First-principles data

Ge3B7As3N7 (space group P3), (0001) facet by r2SCAN meta-GGA → surface energy 0.03 J m⁻²